formula; space group; system; theory; remark; electron affinity [eV]; observed
orthorhombic In3Al2As4Sb; #44; (100)-oriented surface, 8.5 Å film; HISS; -; 3.80; -
monoclinic MnNi2S6; #12; 2D form, 2 layers; hybrid DFT (HSE06); -; 5.40; -
rhombohedral Rb5AgAs2; #166; (11-20)-oriented surface, 8.9 Å film; MS1; -; 2.24; -
orthorhombic MgPb2SSe2; #44; (100)-oriented surface, 10.2 Å film; vdW-DF3-opt2; -; 4.26; -
monoclinic Ga5AlP4As2; #8; (010)-oriented surface, 11.7 Å film; HISS+SOC; -; 4.03; -
tetragonal Li2RaGeSe4; #121; (100)-oriented surface, 10.5 Å film; hybrid DFT (HSE06); -; 3.65; -
monoclinic ZrSn3Se8; #10; 2D form, 2 layers; HSE06+D3; -; 5.72; -
MgVI4; P2/m; sheet, 2 layers; DFT (r2SCAN); -; 3.18; -
tetragonal NdSF; #129; (100)-oriented surface, 5.8 Å film; hybrid DFT (HSE06); -; 3.31; -
TiS2; P63mc; sheet, 5 layers; rVV10; doubtful: the smearing may have much effect on the result; 5.92; -
monoclinic WMo2Se3Te3; #8; 2D form, 2 layers; MS0; doubtful; 3.54; -
SnBiSe3; P21/m; (010) surface, 8.1 Å film; r²SCAN+SOC; -; 4.13; -
NiAs-type BaO; #194; (10-10)-oriented surface, 16.2 Å film; mBEEF; -; 0.85; BaO (Fm-3m): electron affinity = 1 eV (single crystal, approximate value, optical)
monoclinic MgSb2F8; #12; 2D form, 1 layer; HSE06+D3; -; 1.13; -
rhombohedral Sc2CF2; #166; 2D form, 1 layer; HSE06+D3; -; 3.46; -
monoclinic InGa2As2Sb; #8; (010)-oriented surface, 4.2 Å film; WC; -; 3.56; -
Y2CN2O2; P-3m1; (11-20) surface, 3.7 Å film; HSE12; -; 1.30; -
CsAuSe3; C2/c; (110) surface, 11.0 Å film; TASK; -; 2.96; -
TiSn4S5Se5; Cm; sheet, 2 layers; HSE06+D3(BJ); doubtful; 5.50; -
rhombohedral InAl3As3Sb; #160; (11-20)-oriented surface, 4.2 Å film; SCAN+rVV10; -; 3.67; -
triclinic BaSr2CrF8; #2; (110)-oriented surface, 7.1 Å film; DFT (r2SCAN); -; 2.03; -
Cd4HgS3Se2; Imm2; (100) surface, 8.4 Å film; DFT (LDA); -; 4.45; -
rhombohedral PbZnTe2; #160; 2D form, 1 layer; N12; doubtful; 3.98; -
monoclinic Ca4PBr5; #12; (010)-oriented surface, 6.2 Å film; DFT (r2SCAN); -; 2.65; -